Computed values

r²SCAN+rVV10 on rescaled rev-vdW-DF2 geometries predicts that a layer of atomic F on the Al-terminated γ-TiAl(110) surface (indices of the four-atom cell, 4.4 F atoms/nm²) (remark: the same calculation in rev-vdW-DF2 missed its lab check on pure metals; the slab may have a lower magnetic state) has an E_ads per F atom vs. gas-phase HF − ½ H2, negative when exothermic of -1.80 eV. r²SCAN+rVV10 on rescaled rev-vdW-DF2 geometries gives a layer of atomic fluorine on the (0001) surface of ruthenium (F coverage of 5.2 atoms/nm²) (remark: the same calculation in rev-vdW-DF2 missed its lab check on pure metals) an E_ads per F atom vs. gas-phase HF − ½ H2, negative when exothermic of -0.59 eV. r²SCAN+rVV10 on rescaled rev-vdW-DF2 geometries predicts that a layer of atomic F on the Si-terminated IrSi(011) surface (axes b < a < c, 5.1 F atoms/nm²) (remark: the same calculation in rev-vdW-DF2 missed its lab check on pure metals) has an E_ads per F atom vs. gas-phase HF − ½ H2, negative when exothermic of -1.75 eV.